Formula & Space group & Case & Functional & Remark & Result \\
\hline
amorphous Si$_{3}$N$_{4}$ with 4.3×10¹⁴ cm⁻² NH$_{2}$ and 4.3×10¹⁴ cm⁻² NH & - & reaction C6H5S* + H* → PhSH at a full inhibitor layer of benzenethiol (bound by PhSH + NH2* → C6H5S* + NH3; 3.4 per nm²), in-plane cell area 1.16 nm² & transition-state theory on optB88-vdW//r2SCAN+rVV10 & r2SCAN+rVV10 missed its lab check on layers' densities and losses; from a constrained structure, not a true saddle; its edge-sharing tetrahedra may be unusually reactive; one patch of a glass that a learned potential made; the slab has a lower form; with estimated vibrations & k$_{B}$ T² d ln k$_{fwd}$/dT at 250 °C 2.72 eV; log10(k$_{f}$/s⁻¹) at 250 °C -12.7; log10 of the rate constant of the reverse reaction in s⁻¹ at 250 °C 11.7 \\
zinc-blende AlP & F-43m & Mg on Al's site, charge -1, no free-carrier scattering & r2SCAN + T-matrix and Boltzmann transport & this method missed its lab check on dopants that give free carriers; the defect's scattering is probably a little low & κ$_{lat}$(300 K) at a defect concentration of 1×10¹⁷ cm⁻³ 106 W/m-K; κ$_{L}$ at 300 K with 1 × 10¹⁸ defects/cm³ 105 W/m-K; lattice thermal conductivity (LTC) with 1 × 10^19 defects/cm^3 at T = 300 K 100 W/m-K; phonon thermal conductivity at 300 K and a defect density of 1 × 10²⁰ cm⁻³ 75.5 W/m-K; k$_{L}$ (300 K, defect conc. 1e21 cm⁻³) 36.8 W/m-K \\
vitreous Ta$_{3}$N$_{5}$ & - & one H2O molecule, static structure, most stable location in one simulation box, center-to-nearest-atom distance in undisturbed glass: 2.36 Å, shortest contact: H···N 1.85 Å & r2SCAN+rVV10 & a learned potential made the glass; bonds of the glass change; for the intact gas, which may also react with the glass & guest harm. vib. freq. (7th highest, glass fixed) 410 cm⁻¹; guest harm. vib. freq. (8th highest, glass fixed) 310 cm⁻¹; guest harm. vib. freq. (9th highest, glass fixed) 180 cm⁻¹ \\
initially bare Al(110), after adsorbing 17.8 H per nm² & - & reaction 1/2 H2(g) → H(surface), 0.90 nm² cell & r2SCAN+rVV10 & this method missed its lab check; a rebuilt layer, which a real surface needn't reach & integral reaction energy at this coverage, averaged from zero coverage 0.00 eV; mean reaction energy between 13.3 nm⁻² and this coverage 0.08 eV \\
one N atom replacing one O atom in amorphous Ga-Zn oxide (Ga:Zn atomic ratio 1:1) & - & oxygen position formerly bound to gallium (1.80 Å) and zinc (1.85, 1.96 Å), electron chemical potential at the CBM, atomic references ½N$_{2}$ and ½O$_{2}$ & HSE06 (relaxed in HSE06) & a learned potential made the glass; not checked against measurements, and a related check on crystals missed; one site in one model & E$_{form}$, charge state +1 6.12 eV; E$_{form}$, charge state 0 4.63 eV; E$_{form}$, charge state -1 3.58 eV \\
amorphous InGaZnO4 (cooled at 3 K/ps) & - & O atom (bonded to 2 In, 1 Ga and 1 Zn at 2.02 to 2.20 Å), defect-free, quenched sample 3 & HSE06 on r2SCAN geometries & such values missed their lab check; a learned potential made the glass & ¹⁷O NMR quadrupolar coupling parameter C_Q 3.39 MHz \\
Ge & - & nearest-neighbor V$_{\mathrm{Ge}}$–V$_{\mathrm{Ge}}$ pair, at the measured lattice, charge -1, spin 1/2, about Cs symmetry, nucleus: Ge with 4 Ge at 2.45 to 2.50 Å, 4.48 Å from the atom with the most spin, mean of 2 alike & hybrid DFT (HSE06) & this charge is never the stable one; may be spin-contaminated & spin density integrated over the atom's Voronoi cell 0.042 electrons; l = 0 projected spin population in the atom's PAW sphere 0.004 electrons; N$_{p}$↑ − N$_{p}$↓ in the atom's PAW sphere 0.019 electrons; atomic d spin population ρ$_{d}$ (PAW sphere) 0.001 electrons \\
(101) surface of α-cristobalite SiO$_{2}$ with 4.9 Q³ silanols/nm² & - & band of the bend of OH bonded to Si (mixed with the Si-O stretch of OH bonded to Si; the lower in wavenumber of 2 such; 3 modes per cell) at the reacting site before the step O-H* + SiH3(NiPr2) → O-SiH3* + HNiPr2, 1.6 nm² per periodic cell & r2SCAN+rVV10 & not checked against measurements & IR intensity per cell with the field normal to the surface 230 km/mol \\
the gas-phase dissociation TiCl2(OEt) → TiCl(OEt) + Cl & - & - & ωB97M-V//ωB97X-D3(BJ) & not checked against measurements & BDE at 0 K 4.70 eV \\
H-covered Si(001)-2×1 with unrebonded SB steps & - & reaction SiCl4(g) + H* → SiCl3* + HCl(g) (exchange with a surface group; the two bonds swap partners) at a surface Si atom at a step's edge, 4.73 nm² cell & ωB97M-V//r2SCAN+rVV10 with a CCSD(T) cluster correction & not checked against measurements & activation energy from the adsorbed state 2.84 eV; transition-state energy relative to the separated reactants 2.47 eV; energy barrier of the reverse surface reaction, from adsorbed products 1.94 eV; overall barrier height, largest energy difference between any state and a later, higher one, counting desorption 2.84 eV \\
elementary step cyclo[C(C(C)(CH$_{2}$))CCC(CH$_{3}$)(O)CHCH]* + O* -> cyclo[C(C(C)(CH))CCC(CH$_{3}$)(O)CHCH]* + OH* on the Ru(10$\bar{1}$1) surface & - & - & rev-vdW-DF2 & - & d$_{TS}$(C-H), breaking bond 1.56 angstrom; TS H···O distance (bond formation) 1.14 angstrom; ν‡ (magnitude of the imaginary frequency, fixed slab) 1151 cm⁻¹; q$_{ads}$(TS), net Bader charge -2.63 e; ΔZPE‡ (forward) -0.17 eV \\
In-Ga-O in the amorphous phase (In:Ga at. ratio 3:1) & - & Ga atom (bonded to 4 O; 3.76 Å from the defect) (the lower in coupling of 2 such) at interstitial H (charge -1; as H on metal; nearest metals In at 1.9 Å, In at 2.0 Å, In at 3.2 Å, In at 3.4 Å and In at 3.5 Å) & HSE06 on r2SCAN geometries & such values missed their lab check; a learned potential made the glass; usually not the lowest form at this charge & ⁷¹Ga quadrupolar coupling constant C_Q 14.4 MHz \\
a free-standing (011) film of 8 cation layers cut from monoclinic (P21/c) HfO2 & - & with 3 H2O taken up on each face per 37 Å² cell & one-shot HSE06 on r2SCAN+rVV10 orbitals and geometries & not checked against measurements & energy with respect to the bulk monoclinic (P21/c) phase and isolated H$_{2}$O at 0 K -39.1 meV per cation \\
conversion of surface-bound N(CH$_{3}$)$_{2}$ and HCOOH into surface-bound HN(CH$_{3}$)$_{2}$ and HCOO on Mo(110) & - & - & r2SCAN+rVV10//rev-vdW-DF2 & the same calculation in rev-vdW-DF2 missed its lab check & activation barrier with respect to the separately adsorbed reactants 0.72 eV \\
W on Ta's site in amorphous Ta50Si20N30 & - & mean over sites & PBEsol on r2SCAN geometries & not checked against measurements; a learned potential made the glass & substitutional energy with respect to bulk tungsten and bulk tantalum 1.05 eV \\
AlN(0001), with NH2 on three in four of the top Al atoms and NH3 on the rest & - & F atom (no bond to the surface; accepting 3 H bonds from N) of reacted hexafluorobutadiene (split into C4HF5 (with H from the slab, on N) and F (with no bond to the surface)), coverage 1.00 per nm² & r2SCAN ΔSCF on r2SCAN+rVV10 geometries & not checked against measurements; the slab has an unscreened polarization field; other products may be lower & F 1s core-electron binding energy shift (ΔCEBE) from F attached to C by a bond of 1.35 Å in gaseous C$_{4}$F$_{6}$ -7.40 eV; initial-state part of the F 1s shift (relative to F bonded to C in gaseous C4F6, 1.35 Å from its heavy neighbour) -5.74 eV; final-state (screening) part of the F 1s shift (relative to F bonded to C in gaseous C4F6, 1.35 Å from its heavy neighbour) -1.66 eV \\
clean TiN(100) & - & H2O adsorbed on a full inhibitor layer of pyridine (bound by pyridine → C5H4N* + ½ H2; 4.5 per nm²), 1.78 nm² supercell, gas pressure 10 Pa & transition-state theory on rev-vdW-DF2//r2SCAN+rVV10 & r2SCAN+rVV10 missed its lab check on layers' densities and losses & lg θ$_{eq}$ for molecular adsorption at 250 °C, with no reactions considered -4.7 \\
As substituting for Si at the coincidence interface of C54 TiSi2(001) with bcc Ta(110) & - & one impurity atom per 1.18 nm², supercell of 6:15 surface unit cells, 10.7° in-plane rotation, 1.6% and 0.2% strain applied to tantalum, indexed with a < b < c & RPBE & not checked against measurements; an idealized interface, with no sites tried inside the Ta & solute segregation energy to the energetically preferred site from a substitutional site in bulk TiSi$_{2}$ (negative if bound) -0.32 eV \\
Al$_{2}$NiY & Cmcm, orthorhombic & structure optimized with r2SCAN, axes chosen so that b > c > a & r2SCAN + Boltzmann transport with a constant relaxation time & this method missed its lab check on Hall coefficients for a constant mean free path; a component's sign depends on the scattering that is assumed; so anisotropic that a polycrystal's value can lie far from the mean & weak-field ordinary Hall coefficient at 295 K with the magnetic field along the a axis 0.620 ×10⁻¹⁰ m³/C; weak-field ordinary Hall coefficient at 295 K with the magnetic field along the b axis 2.74 ×10⁻¹⁰ m³/C; R$_{H}$ (ordinary, B → 0, B ∥ c, T = 295 K, negative if electron-like) 3.38 ×10⁻¹⁰ m³/C; orientationally averaged weak-field ordinary Hall coefficient at 295 K 2.25 ×10⁻¹⁰ m³/C \\
nitrogen substituting for oxygen in amorphous indium gallium zinc oxide (In:Ga:Zn = 1:2:1) & - & oxygen position formerly bound to gallium (1.85 Å), zinc (1.94 Å) and indium (2.27 Å) & HSE06 (relaxed in HSE06) & a learned potential made the glass; not checked against measurements, and a related check on crystals missed; the RPA puts such levels lower in energy; one site in one model & (−/+) charge transition level below the CBM 1.11 eV \\
CH$_{3}$NC(CH$_{3}$)NC* fragmentation step giving CH$_{3}$CNCH$_{3}$* + CN* on a NiAl(110) slab with an Al/Ni mixed termination & - & - & r2SCAN+rVV10//rev-vdW-DF2 & the same calculation in rev-vdW-DF2 missed its lab check & barrier height from the adsorbed reactant to the transition state 0.60 eV \\
hydroxyl-covered hexagonal La$_{2}$O$_{3}$(0001) (OH coverage 10.0 nm⁻²) & - & reaction O-H* + HfCl4 → O-HfCl3* + HCl, in-plane cell area 1.20 nm² & HSE06-D3(BJ)//r2SCAN+rVV10 & r2SCAN+rVV10 missed its lab check on barriers; a higher saddle may lie on the way; other bonds change too; the saddle may be that of another motion; the slab has a lower form; the surface has many forms, and lower ones may exist & transition-state energy relative to the separated reactants -2.75 eV \\
dissociative electron ionisation of an isolated SiH$_{2}$FI molecule into SiH$_{2}$F⁺, atomic iodine and 2 outgoing electrons & - & - & r2SCAN-D4//ωB97X-D3(BJ) & not checked against measurements & thermochemical threshold at 0 K 11.48 eV \\
4H-SiC & - & nearest-neighbor V$_{\mathrm{C}}$–H$_{\mathrm{i}}$ pair, polytype 4H, defect charge -1, local symmetry C1 & RPBE at r2SCAN's lattice & - & average distance between the defect H and its 2 neighbouring Si atoms in a supercell of 96 lattice sites 1.622 angstrom \\